r2SCAN + transition-state theory run on H_i defect in amorphous In-Hf oxide, cation ratio In:Hf = 5:1, mean over samples (remark: a learned potential made the glass; the activation energy is too high, to judge by measurements on In-Ga-Zn oxides) finished: log10 D_eff [cm²/s] (T = 100 °C, E_F = CBM, trapping at q = -1) = -17.3, log10 D_eff [cm²/s] (T = 200 °C, E_F = CBM, trapping at q = -1) = -14.0, log10 D_eff [cm²/s] (T = 300 °C, E_F = CBM, trapping at q = -1) = -11.8, log10 D_eff [cm²/s] (T = 400 °C, E_F = CBM, trapping at q = -1) = -10.2
LAK on r2SCAN geometries run on anatase TiO2 (I41/amd) doped with W on 6.25% of the Ti sites (1.8×10²¹ cm⁻³), periodic array of neutral dopants, at the undoped r2SCAN lattice, no spin-orbit coupling (remark: not checked against measurements) finished: E_F − E_C (undoped host with the same number of electrons in jellium) = 0.604 eV